Simulation summary

amorphous InGaZnO₄ with a surface OH density of 6.9 nm⁻², band of the bend of OH bonded to two Zn (mixed with the bend of OH bonded to Ga; the higher in wavenumber of 2 such; one mode per cell) at the reacting site before the step O-SiH2(NEt2)* + H2O → O-SiH2(OH)* + HNEt2 (earlier: SiH2(NEt2)2 binds at O-H and loses NEt2 as HNEt2), slab model with a cell area of 1.2 nm² | DFT (PBEsol) (remark: not checked against measurements; one small patch, and a learned potential made the glass; rough, from few k-points) | infrared intensity (per cell, summed over both in-plane directions) 290 km/mol
TaC in No. 225, isolated [110] nanowire with a diameter of 1.04 nm, made, 24 atoms per unit cell, composition Ta₁₂C₁₂, T = 300 K, transport along the wire axis | PBEsol + non-self-consistent spin-orbit coupling on rescaled r2SCAN geometries (remark: not checked against measurements) | ballistic conductance 6.23 G₀ | ballistic conductance per cross-sectional area 0.576 ×10¹⁵ S/m² | ratio to the bulk's ballistic conductance per area 0.534 | ratio to the bulk's conductivity (at the same constant relaxation time) 0.199